DFT results

| Formula | Symmetry | Method | Result |
|---|---|---|---|
| TaAs2 | C2/m | DFT-PBEsol | shear modulus (Hill average) 104.0 GPa; Young's modulus (Hill average) 252.6 GPa; Poisson's ratio (Hill average) 0.214; longitudinal speed of sound in a polycrystal 5.254 km/s; transverse speed of sound in a polycrystal 3.170 km/s; elastic Debye temperature 400.5 K |
| sodium scandium sulfide (NaScS2) | R-3m | DFT-PBEsol | shear modulus (Hill average) 36.55 GPa; Young's modulus (Hill average) 90.08 GPa; elastic constant C11 122.2 GPa; elastic constant C12 31.87 GPa; elastic constant C13 29.42 GPa; elastic constant C33 86.12 GPa |